Simulation summary

Co$_5$Cu$_2$ [#166], (11-20) slab, 6.2 Å thick film by r2SCAN meta-GGA -> mean nearest-neighbor separation 2.370 Å, film thickness measured between the outermost atomic centers 4.896 Å, shortest interatomic contact 2.323 Å
PdTi2Ge2 [P4/mbm], (100) surface, 6.4 Å film by r2SCAN meta-GGA -> mean nearest-neighbor separation 2.539 Å, film thickness measured between the outermost atomic centers 5.363 Å, shortest interatomic contact 2.458 Å
Sc$_2$Rh$_4$Pt$_2$B [#139], (101) slab, 13.8 Å thick film by r2SCAN meta-GGA -> mean nearest-neighbor separation 2.223 Å, film thickness measured between the outermost atomic centers 11.55 Å, shortest interatomic contact 2.035 Å
Ru$_5$Ir [#189], (10-10) slab, 16.2 Å thick film by r2SCAN meta-GGA -> mean nearest-neighbor separation 2.619 Å, film thickness measured between the outermost atomic centers 14.69 Å, shortest interatomic contact 2.592 Å
ZrRhCuIn [#216], (110) slab, 9.1 Å thick film by r2SCAN meta-GGA -> mean nearest-neighbor separation 2.687 Å, film thickness measured between the outermost atomic centers 7.079 Å, shortest interatomic contact 2.613 Å
YScCSe [#160], (11-20) slab, 7.1 Å thick film by HSE06 hybrid DFT -> mean nearest-neighbor separation 2.287 Å, film thickness measured between the outermost atomic centers 6.536 Å, shortest interatomic contact 2.131 Å
dihafnium sulfide (Hf$_2$S) [#194], (11-20) slab, 10.0 Å thick film by r2SCAN meta-GGA -> mean nearest-neighbor separation 2.590 Å, film thickness measured between the outermost atomic centers 8.790 Å, shortest interatomic contact 2.555 Å
Ca$_2$ZrO$_4$ [#55], (100) slab, 8.5 Å thick film by HSE06 hybrid DFT -> mean nearest-neighbor separation 2.126 Å, film thickness measured between the outermost atomic centers 8.037 Å, shortest interatomic contact 1.955 Å
Au$_8$CuGe$_2$ [#12], (010) slab, 10.6 Å thick film by DFT (PBEsol) -> mean nearest-neighbor separation 2.658 Å, film thickness measured between the outermost atomic centers 9.559 Å, shortest interatomic contact 2.571 Å
Li2SiO3 [Cmc21], (110) surface, 4.7 Å film by r2SCAN meta-GGA -> mean nearest-neighbor separation 1.684 Å, film thickness measured between the outermost atomic centers 4.738 Å, shortest interatomic contact 1.573 Å
Sn$_2$AsTe [#160], (11-20) slab, 6.1 Å thick film by r2SCAN meta-GGA -> mean nearest-neighbor separation 2.772 Å, film thickness measured between the outermost atomic centers 4.236 Å, shortest interatomic contact 2.696 Å
Ni$_7$Al$_3$ [#12], (010) slab, 5.4 Å thick film by r2SCAN meta-GGA -> mean nearest-neighbor separation 2.373 Å, film thickness measured between the outermost atomic centers 4.658 Å, shortest interatomic contact 2.265 Å
YAl [#63], (001) slab, 4.4 Å thick film by DFT (PBEsol) -> mean nearest-neighbor separation 2.842 Å, film thickness measured between the outermost atomic centers 2.174 Å, shortest interatomic contact 2.661 Å
KAg$_2$VO$_4$ [#121], (100) slab, 14.5 Å thick film by HSE06 hybrid DFT -> mean nearest-neighbor separation 1.990 Å, film thickness measured between the outermost atomic centers 13.43 Å, shortest interatomic contact 1.688 Å
TaPd$_2$Cu [#139], (100) slab, 5.8 Å thick film by r2SCAN meta-GGA -> mean nearest-neighbor separation 2.665 Å, film thickness measured between the outermost atomic centers 3.876 Å, shortest interatomic contact 2.654 Å
MgHgI$_2$ [#166], (11-20) slab, 10.2 Å thick film by r2SCAN meta-GGA -> mean nearest-neighbor separation 2.901 Å, film thickness measured between the outermost atomic centers 8.772 Å, shortest interatomic contact 2.706 Å
BaCu$_2$Se$_2$ [#164], (11-20) slab, 10.4 Å thick film by HSE06 hybrid DFT -> mean nearest-neighbor separation 2.587 Å, film thickness measured between the outermost atomic centers 8.798 Å, shortest interatomic contact 2.376 Å
Pd$_2$Au$_2$AgCu$_2$ [#12], (001) slab, 11.8 Å thick film by r2SCAN meta-GGA -> mean nearest-neighbor separation 2.616 Å, film thickness measured between the outermost atomic centers 10.63 Å, shortest interatomic contact 2.551 Å
NiCu, thin film exposing the (001) face, ≈12 Å thick, Cu → Ru substitution at the outermost Cu sites by DFT (PBEsol) -> mean nearest-neighbor separation 2.463 Å, out-of-plane distance between the outermost atoms 10.75 Å, minimum distance d$_{min}$ from a substitution site to any atom in the rest of the slab 2.494 Å
Pt$_2$AgB [#160], (11-20) slab, 4.5 Å thick film by r2SCAN meta-GGA -> mean nearest-neighbor separation 2.215 Å, film thickness measured between the outermost atomic centers 3.270 Å, shortest interatomic contact 1.968 Å
U$_2$Ni$_2$Sn [#127], (100) slab, 10.0 Å thick film by DFT (PBEsol) -> mean nearest-neighbor separation 2.558 Å, film thickness measured between the outermost atomic centers 8.039 Å, shortest interatomic contact 2.491 Å
La$_2$Rh$_2$Pd [#71], (100) slab, 6.9 Å thick film by r2SCAN meta-GGA -> mean nearest-neighbor separation 2.681 Å, film thickness measured between the outermost atomic centers 4.894 Å, shortest interatomic contact 2.544 Å
HfTiS$_4$ [#12], ultrathin sheet, 1 layer thick by HSE06+D3 -> mean nearest-neighbor separation 2.446 Å, out-of-plane distance between the outermost atoms 2.872 Å, a-axis lattice constant 3.514 Å, b-axis lattice constant 6.084 Å
Na3Ba3PBi2 [P-62m], (10-10) surface, 21.7 Å film by HSE06 hybrid DFT -> mean nearest-neighbor separation 3.245 Å, film thickness measured between the outermost atomic centers 20.27 Å, shortest interatomic contact 3.115 Å
La$_2$Y$_2$Ge$_2$O [#139], (100) slab, 4.5 Å thick film by r2SCAN meta-GGA -> mean nearest-neighbor separation 2.673 Å, film thickness measured between the outermost atomic centers 3.562 Å, shortest interatomic contact 2.171 Å
NiZn$_2$Al$_6$ [#189], (10-10) slab, 17.9 Å thick film by r2SCAN meta-GGA -> mean nearest-neighbor separation 2.511 Å, film thickness measured between the outermost atomic centers 16.31 Å, shortest interatomic contact 2.424 Å
BaCaCdAsBi [#36], (100) slab, 9.1 Å thick film by r2SCAN meta-GGA -> mean nearest-neighbor separation 2.898 Å, film thickness measured between the outermost atomic centers 7.699 Å, shortest interatomic contact 2.600 Å
dimanganese arsenide (Mn$_2$As) [#216], (110) slab, 3.9 Å thick film by DFT (PBEsol) (remark: doubtful) -> mean nearest-neighbor separation 2.301 Å, film thickness measured between the outermost atomic centers 2.193 Å, shortest interatomic contact 2.252 Å
cesium strontium chloride (CsSrCl$_3$) [#127], (100) slab, 7.8 Å thick film by HSE06 hybrid DFT -> mean nearest-neighbor separation 2.926 Å, film thickness measured between the outermost atomic centers 6.857 Å, shortest interatomic contact 2.739 Å
Au$_3$Ag$_2$Zn$_2$ [#12], (001) slab, 12.6 Å thick film by r2SCAN meta-GGA -> mean nearest-neighbor separation 2.655 Å, film thickness measured between the outermost atomic centers 11.35 Å, shortest interatomic contact 2.581 Å
CsAc$_2$F$_7$ [#65], (100) slab, 3.9 Å thick film by HSE06 hybrid DFT -> mean nearest-neighbor separation 2.435 Å, film thickness measured between the outermost atomic centers 3.042 Å, shortest interatomic contact 2.244 Å
SbGaSe$_2$Te [#6], ultrathin sheet, N = 2 layers by HSE06+D3 -> mean nearest-neighbor separation 2.607 Å, out-of-plane distance between the outermost atoms 17.58 Å, avg. interlayer spacing 10.26 Å